Simulation summary

ZrAu (P4/nmm) was studied in PBEsol, where its minimum optical phonon frequency ω_min at the Γ point (imaginary modes negative) equals 93.19 1/cm.